First-principles data

Q: What does rev-vdW-DF2 give for Al2PI [No. 187]?
A: The heat of formation is -0.2 eV per atom.

Q: What does GGA-PBE give for B2 RuZr [No. 221]?
A: The heat of formation is -0.6 eV per atom.
Experiment gives it a formation enthalpy of -150 kJ/mol (calorimetry).

Q: What does GGA-PBEsol give for IrCu [No. 2]?
A: The heat of formation is 0.5 eV per atom.

Q: What does PET-OMat-S (machine-learned potential) give for Fe2PtNi5 [No. 47]?
A: The heat of formation is -0.1 eV per atom.

Q: What does PW91 give for AlSbO4 (aluminum antimonate) [No. 154] (remark: doubtful: it includes the strain energy of another functional's geometry)?
A: The heat of formation is -1.9 eV per atom.

Q: What does WC give for PbSnAs2 [No. 187] (remark: doubtful: it includes the strain energy of another functional's geometry)?
A: The heat of formation is 0.1 eV per atom.

Q: What does GGA-PBEsol give for NiFe [No. 166] (remark: doubtful: it includes the strain energy of another functional's geometry)?
A: The heat of formation is 0.0 eV per atom.

Task: estimate the MACE-MPA-0+D3(BJ) (machine-learned potential) result for GaAlO3 [No. 161].
Answer: heat of formation -2.7 eV per atom

Task: estimate the PW91 result for AuCdIn8 [No. 21].
Answer: heat of formation 0.0 eV per atom

Q: What does PBE+D3(BJ) give for V3ReS4Se4 [No. 187]?
A: The heat of formation is -0.7 eV per atom.

Task: estimate the r²SCAN result for TaVCN [P3m1].
Answer: heat of formation -0.7 eV per atom

Q: What does GGA-PBE give for AuAg2Sb2 [No. 41] (remark: doubtful: it includes the strain energy of another functional's geometry)?
A: The heat of formation is 0.2 eV per atom.

Task: estimate the MACE-MPA-0 (machine-learned potential) result for GaY2N3 [No. 156].
Answer: heat of formation -1.1 eV per atom

Q: What does PET-OMAD-S (machine-learned potential) give for Mg2SSe [P3m1]?
A: The heat of formation is -1.3 eV per atom.

Q: What does PET-OMAD-S (machine-learned potential) give for Ti2WCN2 [No. 44]?
A: The heat of formation is -1.2 eV per atom.

Task: estimate the LAK result for FePtCo6 [No. 123] (remark: doubtful: it includes the strain energy of another functional's geometry).
Answer: heat of formation 0.0 eV per atom

Task: estimate the r²SCAN result for Ru2Co3Si10 [No. 166].
Answer: heat of formation -0.4 eV per atom

Task: estimate the rev-vdW-DF2 result for ordered Sn0.25Ge0.75Se [No. 9].
Answer: heat of formation -0.3 eV per atom

Task: estimate the MACE-MPA-0 (machine-learned potential) result for Pd2Co3 [R-3m].
Answer: heat of formation 0.1 eV per atom

Q: What does PET-OMat-S (machine-learned potential) give for B2S2Te [No. 109]?
A: The heat of formation is -0.1 eV per atom.

Q: What does optB88-vdW give for MnZnSe2 [No. 164]?
A: The heat of formation is -0.4 eV per atom.

Q: What does GGA-PBE give for InGaAsP [No. 160]?
A: The heat of formation is -0.2 eV per atom.

Q: What does r²SCAN give for Ti2Ta2Al5Ni [No. 99] (remark: doubtful: it includes the strain energy of another functional's geometry)?
A: The heat of formation is -0.4 eV per atom.

Task: estimate the r²SCAN result for ZnCdGa4O8 [No. 216].
Answer: heat of formation -1.9 eV per atom

Task: estimate the GGA-PBE result for InAlS3 [R32].
Answer: heat of formation -0.7 eV per atom

Task: estimate the GGA-PBE result for HfNbO4 [Pc].
Answer: heat of formation -3.0 eV per atom

Q: What does GGA-PBE give for In4As2NSb [No. 6]?
A: The heat of formation is 0.0 eV per atom.

Task: estimate the MACE-MPA-0 (machine-learned potential) result for MgIn2GeO6 [P4/mmm].
Answer: heat of formation -1.4 eV per atom

Task: estimate the SCAN result for NbMoS2Se2 [No. 156] (remark: doubtful: it includes the strain energy of another functional's geometry).
Answer: heat of formation -0.9 eV per atom

Q: What does GGA-PBEsol give for Ni6SbS2 [No. 107]?
A: The heat of formation is -0.3 eV per atom.

Task: estimate the GGA-PBEsol result for Hg6S5Se [No. 156].
Answer: heat of formation -0.2 eV per atom

Task: estimate the r²SCAN result for MgZn5STe5 [No. 156].
Answer: heat of formation -0.7 eV per atom